Computed values

At the transition-state theory on r²SCAN+rVV10 level, butylphosphonic acid adsorbed on O-terminated TiN(111) with 1 ML O on the sites of the next N layer and H on 1/3 of the O atoms (0.93 nm² cell, gas at 10 Pa) (remark: not checked against measurements) shows a log10 of the equilibrium fractional coverage by the intact molecule, ignoring reactions (250 °C) of -0.3. According to transition-state theory on r²SCAN+rVV10, bis(ethylcyclopentadienyl)ruthenium adsorbed on a full inhibitor layer of pivalic acid (bound by tBuCOOH + NH2* → C5H9O2* + NH3; 3.4 per nm²) on amorphous Si<sub>3</sub>N<sub>4</sub> with surface densities of 4.3 NH<sub>2</sub> and 4.3 NH per nm² (1.16 nm² cell, gas at 10 Pa) (remark: not checked against measurements; one patch of a glass that a learned potential made; the slab has a lower form; with estimated vibrations) has a log10 of the equilibrium fractional coverage by the intact molecule, ignoring reactions (250 °C) of -9.1. At the transition-state theory on optB88-vdW//r²SCAN+rVV10 level, MoOCl4 adsorbed on a full inhibitor layer of butanal (bound by butanal → C4H7O* + ½ H2; 4.0 per nm²), less one molecule per cell, on clean W(110) surface (1.48 nm² cell, gas at 10 Pa) (remark: not checked against measurements; with estimated vibrations) shows a log10 of the equilibrium fractional coverage by the intact molecule, ignoring reactions (400 °C) of 0.0. At the transition-state theory on HSE06-D3(BJ)//r²SCAN+rVV10 level, RuO4 adsorbed on a full inhibitor layer of butyltrihydroxysilane (bound by Si(nBu)(OH)3 → SiC4H11O3* + H*; 2.8 per nm²), less one molecule per cell, on methylated a-SiO<sub>2</sub> slab modeling SiOCH, bearing 2.8 Si-CH<sub>3</sub> groups and 1.4 OH groups per nm² (1.45 nm² cell, gas at 10 Pa) (remark: not checked against measurements; one patch of a glass that a learned potential made; the slab may have a lower form; with estimated vibrations) shows a log10 of the equilibrium fractional coverage by the intact molecule, ignoring reactions (250 °C) of -4.3. According to transition-state theory on rev-vdW-DF2//r²SCAN+rVV10, MoCl5 adsorbed on a full inhibitor layer of aniline (bound by aniline → C6H6N* + ½ H2; 1.9 per nm²), less one molecule per cell, on bare Ru(0001) (1.57 nm² cell, gas at 10 Pa) (remark: not checked against measurements; with estimated vibrations) has a log10 of the equilibrium fractional coverage by the intact molecule, ignoring reactions (400 °C) of 0.0. According to transition-state theory on r²SCAN+rVV10, bis(cyclopentadienyl)dihydridomolybdenum adsorbed on a full inhibitor layer of aniline (bound by aniline → C6H6N* + ½ H2; 2.6 per nm²) on bare Mo(110) (1.54 nm² cell, gas at 10 Pa) (remark: not checked against measurements; with estimated vibrations) has a log10 of the equilibrium fractional coverage by the intact molecule, ignoring reactions (250 °C) of -6.5. At the transition-state theory on r²SCAN+rVV10 level, isopropoxodimethylaluminium adsorbed on clean Cu(111) surface (0.88 nm² cell, gas at 10 Pa) shows a log10 of the equilibrium fractional coverage by the intact molecule, ignoring reactions (250 °C) of -0.1. According to transition-state theory on r²SCAN+rVV10, tetrakis(dimethylamido)hafnium adsorbed on a full inhibitor layer of (diethylamino)trimethylsilane (bound by SiMe3(NEt2) + H* → SiC3H9* + C4H11N; 2.5 per nm²), less one molecule per cell, on amorphous HfO<sub>2</sub> with 6.7 OH/nm² (1.19 nm² cell, gas at 10 Pa) (remark: not checked against measurements; one patch of a glass that a learned potential made; with estimated vibrations) has a log10 of the equilibrium fractional coverage by the intact molecule, ignoring reactions (250 °C) of -6.1.